Compound; System; Theory; Remark; Result
Au segregant at the N-terminated Cu(111)/WC-type TaN(0001) coincidence interface; substituting on the most open Cu site, one solute atom per 0.66 nm², matched at 4:3 surface cells, rotated by 30°, TaN strained by -0.6% and -0.6%; r²SCAN; "not checked against measurements; an idealized interface, with no sites tried inside the TaN"; energy change on moving the solute from a substitutional site in bulk Cu to the segregation site -0.02 eV
Ni at the Σ13 (510)[001] symmetric tilt grain boundary in fcc Cu; Cu substitutional site, 3.5 Å off the boundary plane, 1 solute/0.98 nm²; r²SCAN; this method missed its lab check; energy change on moving the solute from a substitutional site in bulk Cu to the segregation site 0.02 eV
P at the coincidence boundary between Cu (111) and 3C-SiC (1̄1̄1̄) terminated by C; substituting on the most open Cu site, one solute atom per 0.72 nm², matched at 13:9 surface cells, rotated by 13.9°, SiC strained by -1.4% and -1.4%; r²SCAN; "not checked against measurements; an idealized interface, with no sites tried inside the SiC"; energy change on moving the solute from a substitutional site in bulk Cu to the segregation site 0.00 eV
zirconium segregated at the Cu(001)∥TiN(001) coincidence interface; substituting at the Cu site of greatest compression, areal density one solute per 0.83 nm², 13:9 cell matching, rotation angle 33.7°, TiN in-plane strains of 1.5% and 1.5%; r²SCAN; "not checked against measurements; an idealized interface, with no sites tried inside the TiN"; energy change on moving the solute from a substitutional site in bulk Cu to the segregation site -0.71 eV
Zn at the Cu(111)/Al-terminated wurtzite AlN(0001) coincidence interface; 0.72 nm² of interface per solute atom, surface cell ratio 13:9, relative rotation 13.9°, residual AlN strain -2.2% / -2.2%; RPBE; "not checked against measurements; an idealized interface, with no sites tried inside the AlN"; E_seg,min (from a bulk Cu substitutional site, negative if bound) -0.03 eV